Relaxed structures from a DFT study of interstitial Zr at the perfect screw dislocation in Si (Fd-3m)

They can include metastable forms and reference structures, such as a clean host or a free molecule. Learned potentials proposed many of the starting structures, and made any amorphous part.

The defect in the dipole's cell (Si576Zr, charge +1, net moment 1 μB), relaxed in r2SCAN:
577
Lattice="20.3435 -18.8596 1.9249 19.8426 18.8596 -1.9245 0 0 15.3992" pbc="T T T"
Si 28.887 9.821 -0.953
Si 13.286 8.961 -0.688
Si 26.654 9.075 -0.733
Si 13.279 6.606 -0.625
Si 15.505 9.767 -0.556
Si 24.41 13.01 -0.576
Si 17.763 5.877 -0.462
Si 24.435 5.928 -0.528
Si 19.981 6.683 -0.45
Si 19.972 9.04 -0.494
Si 22.193 9.845 -0.535
Si 15.509 12.124 -0.528
Si 22.187 12.203 -0.484
Si 17.725 12.93 -0.446
Si 17.792 3.523 -0.32
Si 17.71 15.284 -0.313
Si 19.917 16.104 -0.291
Si 19.852 18.456 -0.05
Si 13.571 -0.45 0.049
Si 15.737 0.366 -0.028
Si 39.073 0.39 -0.004
Si 5.596 0.441 0.079
Si 28.777 0.537 0.306
Si 24.634 -3.511 0.398
Si 13.503 -2.809 0.36
Si 5.484 2.785 0.358
Si 34.53 3.479 0.392
Si 26.855 -2.704 0.545
Si 32.312 2.662 0.515
Si 11.317 -3.699 0.644
Si 7.717 3.507 0.608
Si 11.304 -6.018 0.719
Si 7.708 5.88 0.704
Si 29.146 -6.689 0.844
Si 30.008 6.685 0.854
Si 30.018 9.041 0.926
Si 9.052 -6.681 1.045
Si 9.924 9.008 0.974
Si 9.924 6.645 1.052
Si 31.379 -5.968 1.187
Si 27.752 3.68 1.233
Si 27.761 6.003 1.168
Si 12.163 9.741 1.201
Si 25.542 9.856 1.236
Si 31.393 -3.619 1.29
Si 14.409 5.845 1.349
Si 25.543 12.219 1.299
Si 6.76 -2.663 1.378
Si 12.204 2.679 1.351
Si 16.632 6.644 1.44
Si 23.321 6.709 1.407
Si 16.626 8.999 1.388
Si 23.316 9.066 1.373
Si 18.847 9.804 1.433
Si 14.387 12.896 1.388
Si 4.541 -3.486 1.499
Si 33.6 -2.813 1.523
Si 25.567 2.794 1.532
Si 14.425 3.487 1.495
Si 21.102 5.905 1.483
Si 18.839 12.159 1.475
Si 21.056 12.967 1.466
Si 10.285 -0.547 1.603
Si 18.915 2.738 1.64
Si 21.126 3.549 1.618
Si 21.027 15.32 1.608
Si 33.567 -0.462 1.792
Si 23.338 -0.38 1.926
Si 2.199 0.417 1.905
Si 12.405 0.355 1.884
Si 18.984 0.388 1.913
Si 25.506 0.436 1.859
Si 35.763 0.363 1.906
Si 16.779 -0.429 1.959
Si 6.673 -0.339 2.028
Si 19.162 -16.119 2.177
Si 21.372 -15.304 2.2
Si 21.271 -3.539 2.209
Si 16.829 -2.782 2.188
Si 21.346 -12.949 2.332
Si 19.084 -6.699 2.338
Si 21.302 -5.893 2.349
Si 14.617 -3.586 2.291
Si 23.479 -2.723 2.254
Si 35.67 2.707 2.261
Si 4.36 3.575 2.284
Si 16.882 -12.215 2.374
Si 23.565 -12.148 2.408
Si 16.873 -9.857 2.424
Si 23.562 -9.791 2.44
Si 19.095 -9.055 2.381
Si 14.629 -5.94 2.421
Si 14.659 -13.018 2.466
Si 25.785 -6.633 2.513
Si 10.153 -2.77 2.512
Si 12.411 -9.084 2.625
Si 25.782 -8.988 2.577
Si 12.415 -6.736 2.632
Si 28.033 -3.506 2.578
Si 31.158 3.495 2.553
Si 28.022 -5.872 2.699
Si 8.811 2.867 2.656
Si 31.153 5.86 2.697
Si 28.8 0.566 2.796
Si 8.709 0.561 2.932
Si 28.889 9.838 2.902
Si 7.932 -5.863 3.036
Si 11.057 5.846 3.046
Si 32.519 -6.773 3.121
Si 28.915 2.872 3.071
Si 26.656 6.73 3.146
Si 26.659 9.083 3.139
Si 7.944 -3.495 3.154
Si 30.264 -2.839 3.181
Si 11.06 3.48 3.185
Si 13.282 6.629 3.237
Si 13.278 8.991 3.175
Si 24.438 5.933 3.329
Si 15.505 9.773 3.3
Si 22.192 9.837 3.314
Si 15.5 12.127 3.327
Si 24.409 12.997 3.266
Si 34.726 -3.611 3.433
Si 17.757 5.869 3.389
Si 19.977 6.676 3.399
Si 19.971 9.032 3.356
Si 22.187 12.194 3.363
Si 17.717 12.935 3.41
Si 3.393 -2.72 3.485
Si 15.565 2.699 3.477
Si 17.781 3.513 3.528
Si 24.457 3.578 3.457
Si 17.689 15.291 3.546
Si 36.933 -2.792 3.552
Si 22.247 2.769 3.563
Si 19.901 16.106 3.568
Si 26.777 -0.332 3.735
Si 3.238 -0.379 3.822
Si 36.903 -0.439 3.786
Si 15.605 0.357 3.834
Si 22.298 0.42 3.84
Si 32.557 0.381 3.785
Si 39.1 0.387 3.839
Si 19.835 18.456 3.836
Si 30.469 -0.607 3.922
Si 13.38 -0.457 3.933
Si 20.107 -0.399 3.863
Si 5.404 0.437 3.9
Si 22.494 -16.093 4.1
Si 18.04 -15.339 4.137
Si 17.95 -3.567 4.127
Si 20.161 -2.751 4.106
Si 24.626 -3.487 4.236
Si 13.489 -2.801 4.21
Si 5.47 2.795 4.21
Si 34.533 3.497 4.243
Si 18.01 -12.983 4.277
Si 24.685 -12.931 4.335
Si 20.229 -12.176 4.267
Si 20.219 -9.819 4.308
Si 22.441 -9.016 4.35
Si 15.754 -6.722 4.333
Si 22.434 -6.657 4.298
Si 17.972 -5.921 4.257
Si 26.843 -2.661 4.346
Si 13.54 -12.234 4.436
Si 15.757 -9.078 4.365
Si 24.656 -5.849 4.391
Si 32.316 2.692 4.377
Si 26.908 -12.152 4.507
Si 13.538 -9.881 4.502
Si 26.906 -9.797 4.519
Si 11.257 -3.522 4.459
Si 7.656 3.684 4.495
Si 11.264 -5.895 4.556
Si 7.667 6.003 4.57
Si 29.141 -6.69 4.689
Si 30.018 6.665 4.686
Si 29.136 -9.049 4.765
Si 9.924 9.023 4.822
Si 30.019 9.026 4.764
Si 9.048 -6.66 4.903
Si 9.919 6.664 4.897
Si 31.391 -6.027 5.019
Si 27.798 5.911 5.02
Si 31.411 -3.706 5.097
Si 27.807 3.548 5.09
Si 12.151 9.774 5.075
Si 25.533 9.867 5.091
Si 6.772 -2.695 5.199
Si 12.214 2.648 5.229
Si 14.41 5.829 5.198
Si 16.628 8.997 5.239
Si 23.314 9.065 5.225
Si 25.532 12.223 5.156
Si 14.379 12.902 5.248
Si 4.551 -3.505 5.339
Si 14.434 3.467 5.349
Si 21.099 5.906 5.333
Si 16.632 6.639 5.292
Si 23.317 6.708 5.259
Si 18.85 9.802 5.281
Si 18.845 12.159 5.321
Si 21.065 12.97 5.313
Si 33.599 -2.835 5.353
Si 25.588 2.791 5.381
Si 8.69 0.532 5.452
Si 18.91 2.737 5.486
Si 21.121 3.551 5.465
Si 21.04 15.326 5.451
Si 33.691 -0.481 5.616
Si 6.57 -0.371 5.732
Si 18.974 0.386 5.736
Si 25.708 0.449 5.689
Si 16.783 -0.433 5.761
Si 23.477 -0.364 5.769
Si 2.198 0.415 5.81
Si 35.84 0.368 5.759
Si 12.3 0.324 5.879
Si 19.167 -16.123 6.025
Si 21.378 -15.312 6.048
Si 16.824 -2.783 6.027
Si 14.614 -3.591 6.135
Si 21.289 -3.525 6.063
Si 23.505 -2.708 6.111
Si 35.673 2.707 6.105
Si 4.356 3.574 6.141
Si 21.353 -12.955 6.181
Si 16.886 -12.205 6.225
Si 19.1 -9.046 6.233
Si 19.092 -6.69 6.192
Si 21.312 -5.882 6.2
Si 14.664 -13.005 6.324
Si 23.572 -12.152 6.258
Si 16.878 -9.848 6.276
Si 23.563 -9.796 6.289
Si 14.63 -5.944 6.261
Si 12.407 -9.081 6.444
Si 25.79 -9.013 6.42
Si 12.407 -6.725 6.432
Si 25.779 -6.649 6.355
Si 27.972 -3.49 6.384
Si 30.34 -0.528 6.365
Si 8.82 2.754 6.362
Si 31.143 3.516 6.408
Si 28.002 -5.86 6.533
Si 10.163 -2.881 6.506
Si 31.141 5.879 6.555
Si 28.888 9.818 6.745
Si 10.266 -0.576 6.783
Si 7.916 -5.859 6.896
Si 30.203 -2.834 6.899
Si 11.04 5.845 6.886
Si 32.497 -6.725 7.003
Si 7.915 -3.495 7.034
Si 28.942 2.798 6.996
Si 11.029 3.477 7.006
Si 26.658 6.714 6.966
Si 13.283 8.964 7.011
Si 26.658 9.067 6.971
Si 13.278 6.608 7.076
Si 15.503 9.771 7.147
Si 24.413 13.008 7.125
Si 17.765 5.875 7.24
Si 24.44 5.924 7.172
Si 19.975 9.037 7.207
Si 22.196 9.843 7.166
Si 15.504 12.13 7.175
Si 22.191 12.201 7.216
Si 34.694 -3.607 7.285
Si 3.415 -2.72 7.325
Si 15.583 2.704 7.334
Si 24.456 3.568 7.302
Si 19.983 6.681 7.251
Si 17.723 12.931 7.254
Si 36.905 -2.788 7.418
Si 32.42 0.415 7.412
Si 22.243 2.766 7.405
Si 17.793 3.521 7.381
Si 17.7 15.285 7.384
Si 19.911 16.104 7.407
Si 22.3 0.415 7.645
Si 13.571 -0.452 7.75
Si 3.374 -0.377 7.681
Si 20.089 -0.401 7.691
Si 36.863 -0.438 7.678
Si 26.761 -0.334 7.722
Si 15.736 0.363 7.673
Si 39.056 0.388 7.712
Si 19.851 18.456 7.653
Si 5.598 0.442 7.781
Si 28.916 0.578 7.759
Si 22.487 -16.091 7.963
Si 18.042 -15.335 7.984
Si 17.943 -3.561 7.973
Si 20.154 -2.751 7.951
Si 18.011 -12.981 8.124
Si 20.231 -12.176 8.113
Si 22.436 -6.657 8.148
Si 17.965 -5.916 8.106
Si 24.643 -3.492 8.094
Si 13.503 -2.81 8.06
Si 5.485 2.786 8.058
Si 34.52 3.482 8.087
Si 24.686 -12.929 8.195
Si 20.222 -9.82 8.156
Si 15.753 -9.074 8.215
Si 22.443 -9.015 8.198
Si 15.746 -6.718 8.184
Si 24.66 -5.853 8.239
Si 26.864 -2.671 8.23
Si 32.287 2.688 8.217
Si 13.529 -12.213 8.286
Si 13.526 -9.852 8.349
Si 11.318 -3.7 8.344
Si 7.717 3.509 8.308
Si 26.902 -12.13 8.405
Si 26.901 -9.778 8.396
Si 11.305 -6.019 8.419
Si 7.708 5.884 8.403
Si 29.113 -6.67 8.532
Si 30.01 6.676 8.548
Si 29.138 -9.037 8.617
Si 30.018 9.034 8.623
Si 9.053 -6.683 8.744
Si 9.924 6.652 8.749
Si 9.921 9.017 8.669
Si 31.328 -5.92 8.886
Si 27.775 3.635 8.925
Si 27.772 5.969 8.874
Si 12.156 9.763 8.886
Si 25.546 9.849 8.939
Si 31.311 -3.531 8.995
Si 12.204 2.678 9.05
Si 14.411 5.841 9.044
Si 25.545 12.213 9.001
Si 6.763 -2.663 9.078
Si 16.632 6.644 9.138
Si 23.325 6.705 9.107
Si 16.627 9.001 9.087
Si 23.319 9.063 9.073
Si 18.848 9.804 9.13
Si 14.377 12.925 9.08
Si 4.545 -3.488 9.199
Si 33.564 -2.799 9.208
Si 25.577 2.787 9.232
Si 14.426 3.484 9.192
Si 21.105 5.903 9.183
Si 18.841 12.159 9.172
Si 21.058 12.966 9.163
Zr 30.764 -0.769 9.323
Si 10.286 -0.549 9.303
Si 18.918 2.735 9.339
Si 21.13 3.547 9.316
Si 21.03 15.32 9.302
Si 33.5 -0.443 9.437
Si 23.374 -0.377 9.618
Si 2.198 0.417 9.605
Si 12.405 0.354 9.584
Si 18.99 0.386 9.607
Si 25.557 0.431 9.563
Si 35.716 0.395 9.614
Si 16.783 -0.431 9.656
Si 6.678 -0.338 9.727
Si 19.152 -16.12 9.882
Si 21.366 -15.305 9.902
Si 21.276 -3.537 9.909
Si 16.831 -2.783 9.886
Si 21.343 -12.95 10.033
Si 19.086 -6.698 10.038
Si 21.305 -5.892 10.049
Si 14.618 -3.587 9.991
Si 23.487 -2.721 9.956
Si 35.638 2.731 9.975
Si 4.36 3.575 9.984
Si 16.878 -12.217 10.073
Si 23.563 -12.148 10.108
Si 16.872 -9.858 10.124
Si 23.56 -9.79 10.14
Si 19.094 -9.055 10.081
Si 14.63 -5.942 10.12
Si 14.65 -13.013 10.166
Si 25.775 -6.629 10.214
Si 10.153 -2.772 10.212
Si 12.411 -9.088 10.324
Si 25.78 -8.985 10.278
Si 12.415 -6.74 10.331
Si 27.993 -3.498 10.283
Si 31.129 3.486 10.269
Si 28.013 -5.87 10.407
Si 8.813 2.868 10.354
Si 31.136 5.853 10.403
Si 8.712 0.563 10.631
Si 28.89 9.832 10.602
Si 7.934 -5.865 10.736
Si 11.058 5.849 10.742
Si 32.507 -6.74 10.809
Si 28.787 0.465 10.782
Si 28.901 2.797 10.788
Si 26.664 6.708 10.85
Si 26.663 9.068 10.84
Si 7.945 -3.497 10.854
Si 11.061 3.483 10.882
Si 13.284 6.631 10.925
Si 13.279 8.993 10.858
Si 24.441 5.929 11.029
Si 15.502 9.784 10.991
Si 22.193 9.837 11.012
Si 15.499 12.144 11.019
Si 24.409 12.998 10.964
Si 34.706 -3.574 11.138
Si 30.162 -2.813 11.065
Si 17.758 5.868 11.086
Si 19.977 6.676 11.096
Si 19.971 9.032 11.054
Si 22.188 12.194 11.062
Si 17.719 12.94 11.101
Si 36.924 -2.782 11.244
Si 3.396 -2.719 11.18
Si 15.565 2.698 11.175
Si 17.782 3.512 11.225
Si 24.46 3.574 11.155
Si 17.697 15.296 11.234
Si 22.249 2.767 11.262
Si 19.908 16.108 11.258
Si 3.244 -0.378 11.517
Si 26.727 -0.377 11.503
Si 36.875 -0.432 11.487
Si 15.607 0.356 11.531
Si 22.304 0.417 11.527
Si 39.084 0.39 11.528
Si 19.838 18.458 11.521
Si 13.381 -0.458 11.631
Si 20.11 -0.401 11.556
Si 5.408 0.437 11.596
Si 32.403 0.406 11.558
Si 22.493 -16.093 11.8
Si 18.026 -15.34 11.841
Si 17.949 -3.568 11.826
Si 20.161 -2.753 11.805
Si 24.613 -3.502 11.947
Si 13.489 -2.802 11.909
Si 5.472 2.795 11.908
Si 18 -12.984 11.978
Si 24.685 -12.931 12.035
Si 20.223 -12.181 11.968
Si 20.214 -9.824 12.009
Si 15.752 -6.726 12.033
Si 22.427 -6.665 12
Si 17.97 -5.923 11.957
Si 34.498 3.49 11.967
Si 13.527 -12.243 12.139
Si 15.752 -9.083 12.065
Si 22.436 -9.022 12.051
Si 24.647 -5.86 12.099
Si 26.832 -2.696 12.092
Si 32.256 2.718 12.123
Si 26.908 -12.151 12.206
Si 13.532 -9.888 12.203
Si 26.907 -9.796 12.219
Si 11.257 -3.524 12.159
Si 30.294 -0.514 12.173
Si 7.657 3.684 12.194
Si 11.264 -5.899 12.255
Si 7.668 6.003 12.268
Si 29.141 -6.688 12.395
Si 30.009 6.658 12.396
Si 29.137 -9.047 12.466
Si 9.929 9.021 12.522
Si 30.014 9.02 12.468
Si 9.048 -6.665 12.603
Si 9.921 6.663 12.594
Si 31.396 -6.032 12.722
Si 27.795 5.883 12.734
Si 27.805 3.508 12.814
Si 12.163 9.759 12.762
Si 25.531 9.869 12.785
Si 31.446 -3.713 12.853
Si 6.772 -2.695 12.898
Si 12.214 2.649 12.927
Si 14.409 5.833 12.892
Si 16.626 9.001 12.931
Si 23.312 9.066 12.924
Si 25.53 12.224 12.853
Si 14.388 12.912 12.944
Si 4.551 -3.504 13.036
Si 14.433 3.47 13.045
Si 21.097 5.906 13.031
Si 16.631 6.641 12.986
Si 23.315 6.709 12.956
Si 18.849 9.805 12.977
Si 18.844 12.162 13.017
Si 21.063 12.971 13.01
Si 33.616 -2.802 13.08
Si 25.576 2.78 13.085
Si 21.04 15.328 13.147
Si 8.691 0.532 13.152
Si 18.909 2.737 13.184
Si 21.12 3.551 13.162
Si 33.651 -0.446 13.348
Si 6.571 -0.371 13.431
Si 18.974 0.386 13.429
Si 25.646 0.435 13.408
Si 16.782 -0.433 13.457
Si 23.433 -0.376 13.48
Si 2.2 0.416 13.499
Si 35.821 0.369 13.457
Si 12.302 0.324 13.577
Si 19.163 -16.121 13.724
Si 21.376 -15.313 13.746
Si 16.823 -2.783 13.726
Si 14.612 -3.592 13.835
Si 21.279 -3.534 13.766
Si 23.492 -2.719 13.819
Si 35.674 2.708 13.808
Si 4.358 3.573 13.839
Si 21.35 -12.958 13.88
Si 16.875 -12.213 13.928
Si 19.093 -9.052 13.934
Si 19.086 -6.696 13.893
Si 21.305 -5.889 13.903
Si 14.649 -13.011 14.03
Si 23.57 -12.157 13.957
Si 16.871 -9.855 13.977
Si 23.56 -9.801 13.989
Si 14.628 -5.947 13.961
Si 12.403 -9.087 14.146
Si 25.788 -9.022 14.123
Si 12.405 -6.729 14.133
Si 25.778 -6.661 14.06
Si 28.002 -3.525 14.122
Si 8.821 2.754 14.061
Si 10.162 -2.881 14.205
Si 31.108 3.506 14.156
Si 28.006 -5.886 14.254
Si 31.128 5.871 14.268
Si 10.267 -0.576 14.481
Si 7.916 -5.86 14.594
Si 30.444 -0.649 14.588
Si 11.041 5.844 14.586
Si 32.517 -6.752 14.698
Si 7.914 -3.495 14.733
Si 30.256 -2.956 14.698
Si 11.029 3.477 14.705
Si 26.649 6.726 14.658
Si 28.908 2.75 14.759
Si 34.729 -3.593 15
Si 3.414 -2.719 15.022
Si 15.581 2.708 15.033
Si 24.449 3.573 15.001
Si 36.935 -2.785 15.109
Si 22.236 2.768 15.105
Si 32.472 0.338 15.287
Si 3.371 -0.376 15.376
Si 20.07 -0.402 15.394
Si 26.662 -0.381 15.424
Si 36.889 -0.436 15.362
Si 22.271 0.416 15.351
Si 22.489 -16.091 15.659
Si 18.041 -15.335 15.683
Si 17.937 -3.564 15.674
Si 20.146 -2.752 15.652
Si 18.011 -12.982 15.824
Si 20.229 -12.179 15.812
Si 22.431 -6.666 15.849
Si 17.961 -5.92 15.807
Si 24.687 -12.932 15.894
Si 20.219 -9.824 15.856
Si 15.748 -9.079 15.917
Si 22.44 -9.021 15.898
Si 15.742 -6.722 15.884
Si 24.654 -5.868 15.943
Si 13.52 -12.222 15.994
Si 26.902 -12.135 16.105
Si 13.52 -9.859 16.051
Si 26.904 -9.785 16.097
Si 29.141 -9.049 16.32
